First-principles data

1. alpha-Si3N4 (space group P31c), Sb substituting for Si (site 2 of 2), 1 in 12: GGA-PBEsol net spin magnetic moment per cell 0.995 Bohr magnetons, largest on-site spin moment 0.204 Bohr magnetons
2. ordered Ge0.25Si0.75O2 (space group #5), point defect Cu_{i} (q = 0), 24-atom cell: PBE+D3 net spin magnetic moment per cell 1 Bohr magnetons, largest on-site spin moment 0.296 Bohr magnetons
3. ordered CdS0.875Se0.125 (space group #65), point defect As_{S} (site 2 of 3), 1 in 14: LDA (remark: doubtful) net spin magnetic moment per cell 0.278 Bohr magnetons, largest on-site spin moment 0.087 Bohr magnetons
4. Mg2Zn3O5 (space group R3m), Mn substituting for Zn (site 3 of 3), 11.1% Mn: r²SCAN+rVV10 net spin magnetic moment per cell 5 Bohr magnetons, largest on-site spin moment 4.401 Bohr magnetons